{"compound": "trigonal Cd4Hg2SSe5", "space_group": "P3m1", "method": "r²SCAN", "lattice parameter a [Å]": 4.327, "length of lattice vector c [Å]": 21.17}
{"compound": "trigonal titanium monoaluminide", "space_group": "P-3m1", "system": "substitutional niobium impurity at the titanium site (Nb_Ti), substituted fraction x = 1/18", "method": "GGA-PBE", "lattice parameter a [Å]": 2.957, "length of lattice vector c [Å]": 8.947, "average distance from the impurity site to the 12 nearest atoms [Å]": 2.902, "relative change in volume per atom [%]": 0.208}
{"compound": "chalcopyrite CuInS2", "space_group": "I-42d", "system": "Ag substituting for Cu, 1 in 8", "method": "GGA-PBEsol", "lattice parameter a [Å]": 5.512, "length of lattice vector c [Å]": 11.10, "average distance from the impurity site to the 4 nearest atoms [Å]": 2.478, "relative change in volume per atom [%]": 1.834}
{"compound": "BiTe", "space_group": "P-3m1", "system": "Br substituting for Te (site 2 of 3), 1 in 18", "method": "PBE+D3(BJ)", "lattice parameter a [Å]": 4.448, "length of lattice vector c [Å]": 23.58, "average distance from the impurity site to the 3 nearest atoms [Å]": 3.130, "relative change in volume per atom [%]": 0.345}
{"compound": "tetragonal ordered InP0.8Sb0.2", "space_group": "I-4m2", "method": "GGA-PBEsol", "lattice parameter a [Å]": 4.247, "length of lattice vector c [Å]": 29.94, "mass per unit volume [g cm⁻³]": 5.041, "mean NN distance [Å]": 2.581, "closest atom–atom distance [Å]": 2.560}
{"compound": "triclinic Nb2Se3", "space_group": "P-1", "method": "GGA-PBE", "lattice parameter a [Å]": 3.441, "unit cell dimension b [Å]": 6.642, "length of lattice vector c [Å]": 9.292}
{"compound": "cubic ordered AlAs0.75P0.25", "space_group": "P-43m", "method": "GGA-PBEsol", "lattice parameter a [Å]": 5.625, "mass per unit volume [g cm⁻³]": 3.393, "mean NN distance [Å]": 2.414, "average distance between As and its 4 nearest neighbours [Å]": 2.451}
{"compound": "rhombohedral InScGaAlO6", "space_group": "R3", "system": "substitutional magnesium impurity at the indium site (Mg_In), substituted fraction x = 1/4", "method": "GGA-PBEsol", "lattice parameter a [Å]": 5.107, "length of lattice vector c [Å]": 13.93, "average distance from the impurity site to the 6 nearest atoms [Å]": 2.143, "relative change in volume per atom [%]": -0.957}
{"compound": "orthorhombic VTaO4", "space_group": "Cmmm", "method": "GGA-PBE", "lattice parameter a [Å]": 6.618, "unit cell dimension b [Å]": 6.743, "length of lattice vector c [Å]": 3.035, "mass per unit volume [g cm⁻³]": 7.255, "mean NN distance [Å]": 2.003, "average distance between Ta and its 6 nearest neighbours [Å]": 2.006}
{"compound": "orthorhombic Sn3Se2Te", "space_group": "Immm", "method": "r²SCAN", "lattice parameter a [Å]": 4.335, "unit cell dimension b [Å]": 6.157, "length of lattice vector c [Å]": 13.00}
{"compound": "trigonal CdZn2S2Te", "space_group": "P3m1", "system": "substitutional chlorine impurity at the sulfur site (Cl_S) (site 1 of 4), substituted fraction x = 1/12", "method": "GGA-PBEsol", "lattice parameter a [Å]": 4.084, "length of lattice vector c [Å]": 20.10, "average distance from the impurity site to the 4 nearest atoms [Å]": 2.720, "relative change in volume per atom [%]": 2.261}
{"compound": "monoclinic cupric bromide", "space_group": "C2/m", "system": "substitutional aluminum impurity at the copper site (Al_Cu), 8.33% Al doping, -0.8% biaxial strain in the (001) plane", "method": "PBE+D3(BJ)", "lattice parameter a [Å]": 7.102, "unit cell dimension b [Å]": 3.452, "length of lattice vector c [Å]": 6.907, "average distance from the impurity site to the 4 nearest atoms [Å]": 2.425, "relative change in volume per atom [%]": 0.770}
{"compound": "monoclinic BiSb3STe5", "space_group": "Cm", "method": "PBE+D3(BJ)", "lattice parameter a [Å]": 15.04, "unit cell dimension b [Å]": 4.187, "length of lattice vector c [Å]": 9.738, "mass per unit volume [g cm⁻³]": 6.766, "mean NN distance [Å]": 2.828, "lattice angle β of the conventional cell [degrees]": 95.06}
{"compound": "monoclinic Al3As2Sb", "space_group": "Cm", "method": "GGA-PBE", "lattice parameter a [Å]": 7.219, "unit cell dimension b [Å]": 12.51, "length of lattice vector c [Å]": 4.172}
{"compound": "LiMg2Pt", "space_group": "R-3m", "system": "under +2% of biaxial strain in the (111) plane", "method": "GGA-PBE", "lattice parameter a [Å]": 4.633, "length of lattice vector c [Å]": 11.03}
{"compound": "In2Ga2AsSb3", "space_group": "P1", "method": "r²SCAN", "lattice parameter a [Å]": 4.393, "unit cell dimension b [Å]": 7.644, "length of lattice vector c [Å]": 7.658}